First-principles data

| crystal | system | functional | remark | result |
|---|---|---|---|---|
| Ti(CH3CH(CH2)CH3)(CH3)Cl2* on Al-terminated Al3Ti(110) | - | rev-vdW-DF2 | - | net Bader charge on the adsorbate -1.76 e; work function change on adsorption (one adsorbate per 1.4 nm²) -0.14 eV; highest harmonic wavenumber of the adsorbate 3001 cm-1 |
| F⁻ formation from gaseous CoF(CO)2 by electron-induced ion-pair dissociation, leaving Co(CO)2⁺ | - | PBE0-D3(BJ)//ωB97X-D3(BJ) | not checked against measurements | thermochemical threshold energy at 0 K 8.23 eV |
| hydrogen-passivated silicon (001) 2×1 surface with one buried C atom just under the reaction site | reaction GeH4(g) + H* → GeH3* + H2(g) (exchange with a surface group; the molecule's Ge atom gives one of its own H atoms to the leaving group, and takes the surface's) at a surface Si atom, surface cell area 2.36 nm² | rev-vdW-DF2//r2SCAN+rVV10 | not checked against measurements | adsorption energy before reaction (negative if bound) -0.20 eV; reaction energy (from the separated reactants to the separated products) -0.29 eV; reaction energy (from the separated reactants to the adsorbed products, before desorption) -0.34 eV; desorption energy of the gaseous product 0.04 eV |
| clean Ir(111) surface | N atom (bonded to 3 F, and to Ir of the surface) of intact adsorbed NF3, adsorbed at an areal density of 0.98/nm² | r2SCAN ΔSCF on r2SCAN+rVV10 geometries | not checked against measurements; at best metastable, as a reacted form is lower | core-level N 1s binding-energy shift (relative to N bonded to 3 F in gaseous NF3, after adding the adsorbate-free surface's work function) -3.57 eV; initial-state part of the N 1s shift (relative to N bonded to 3 F in gaseous NF3, after adding the adsorbate-free surface's work function) 1.92 eV; final-state (screening) part of the N 1s shift (relative to N bonded to 3 F in gaseous NF3, after adding the adsorbate-free surface's work function) -5.49 eV |
| antipolar orthorhombic (Pbca) HfO2 with Si on 12.5% of the cation sites, with the dopants filling adjacent cation planes in turn, normal to the polar phase's a axis | relaxed lattice, Hf28Si4O64 simulation cell | r2SCAN+rVV10 | not checked against measurements | energy relative to the polar Pca21 phase 47.1 meV per formula unit |
| clean Al(111) surface | C atom (in CH3; bonded to 3 H, and to Al of the surface) of reacted GaMe3 (split into C2H6Ga (on Al) and CH3 (on Al)), adsorbed at an areal density of 0.91/nm² | r2SCAN ΔSCF on r2SCAN+rVV10 geometries | not checked against measurements; other products may be lower | core-level C 1s binding-energy shift (relative to C bonded to 3 H and Ga in gaseous GaMe3, after adding the adsorbate-free surface's work function) -2.45 eV; initial-state part of the C 1s shift (relative to C bonded to 3 H and Ga in gaseous GaMe3, after adding the adsorbate-free surface's work function) -0.04 eV; final-state (screening) part of the C 1s shift (relative to C bonded to 3 H and Ga in gaseous GaMe3, after adding the adsorbate-free surface's work function) -2.41 eV |
| In-Ga-Zn oxide (amorphous, 5:1:3 metal atomic ratio) | Zn atom (bonded to 4 O and 1 H; to 5 O without the defect; 1.90 Å from the defect) at an O vacancy holding one H (charge -1; as H on metal; the missing O was bonded to 3 In and 1 Zn; nearest metals In at 1.7 Å, Zn at 2.1 Å, In at 2.5 Å, In at 2.6 Å and In at 3.4 Å) | r2SCAN meta-GGA | such values missed their lab check; a learned potential made the glass; it may ionize in a larger cell; metals trap two of the electrons, and in HSE06 such forms are almost never as stable as charge +1 | quadrupole coupling C_Q of ⁶⁷Zn -23.0 MHz; field-gradient asymmetry η 0.80 |
| amorphous Si3N4 surface with 4.3 NH2 nm⁻² and 4.3 NH nm⁻² | H2O adsorbed on a full inhibitor layer of CF3COOH (bound by CF3COOH + NH2* → C2O2F3* + NH3; 3.4 per nm²), 1.16 nm² surface unit cell | r2SCAN+rVV10 | one patch of a glass that a learned potential made; the slab has a lower form | change in the cell's dipole moment on adsorption (positive if its positive end points outward) 0.09 e Å; zero-point correction to the adsorption energy 0.08 eV; harmonic entropy of adsorption (250 °C, 1 bar) -128 J/(mol K) |
| interstitial H near the interface of SiO2 on the polar faces of 4H-SiC (model 3) | 5.0 Å into the 4H-SiC from interface 1, the Si face, (0001), of 4H-SiC against SiO2, bonded to 1 C + 1 Si at charge +1, bonded to 4 Si at charge -1 | HSE06 hybrid DFT | one site in one model; a metastable level; this method missed its lab check | transition level above valence band of 4H-SiC (+1/0) 2.57 eV; transition level below conduction band of 4H-SiC (+1/0) 0.57 eV; transition level above valence band of amorphous SiO2 (+1/0) 5.02 eV; transition level below conduction band of amorphous SiO2 (+1/0) 2.45 eV |
| pyrrole adsorbed on hydroxylated monoclinic ZrO2(-111), with 4.5 bridging OH per nm² | not dissociated, surface concentration 0.75E14 cm-2 | RPBE-D3//r2SCAN+rVV10 | not checked against measurements | adsorption energy (negative if bound) -0.90 eV |
| OH⁻-induced rupture of the Si–C bond of Si(OH)3-CH2CH2SiH3 (a molecular model of SiC or SiCO) in aqueous media | with 3 extra explicit water molecules and 1 M etchant, via an associative route | LC-ωPBE-D3(BJ)/SMD//B3LYP-D4 | this method missed its lab check | Gibbs energy barrier at 25 °C (largest rise from the reactants or any minimum reached first) 160.0 kJ/mol; log10 of the Eyring rate per bond in s⁻¹ (25 °C, 1 mol/L of etchant) -15.2 |
| gas-phase dissociation ReO2(OMe) → ReO2 + OCH3 | - | r2SCAN-D4//ωB97X-D3(BJ) | not checked against measurements | bond dissociation energy at 0 K 4.71 eV |